1. chalcopyrite zinc germanium diphosphide: r2SCANh computed minimum direct energy gap 2.09 eV [expt.: smallest direct gap = 2.34 eV (chalcopyrite, 298 K, at Gamma)]
2. lithium strontium hexafluoroaluminate (LiSAF): vdW-DF-cx computed minimum direct energy gap 7.67 eV [expt.: optical gap = 10.4 eV (optical absorption edge)]
3. bismuthinite (bismuth sulphide), geometry from r2SCAN plus rVV10 nonlocal correlation: HISS computed minimum direct energy gap 2.27 eV [expt.: Bi2S3 (Pnma): smallest direct gap = 1.7 eV (electrodeposited film)]
4. rutile titanium(IV) oxide in P42/mnm, tetragonal, single point on the r2SCAN geometry: LC-ωPBE computed minimum direct energy gap 8.79 eV [expt.: smallest direct gap = 3.2 eV (rutile)]